{"compound": "monoclinic LuO4Ta", "space_group": "C2/m, #12", "method": "optB86b-vdW", "calculated largest spacing between adjacent energy levels near the Fermi level [eV]": 3.863, "calculated E_gap (HOMO-LUMO) [eV]": 3.863}
{"compound": "rhombohedral CrNSiTi", "space_group": "R3m, #160", "method": "GAM", "magnetic moment per atom [μB per atom]": 0.6}
{"compound": "hexagonal NNb", "space_group": "P-62m, #189", "method": "r2SCAN+SOC", "near-Fermi-level density of states (DOS, window half-width ≈ 0.4 eV) [states/eV per atom]": 0.141}
{"compound": "Sr3SiO", "space_group": "Pnma", "system": "(001) surface, 3.5 Å film", "method": "HSE06", "specific surface energy [J m-2]": 0.7}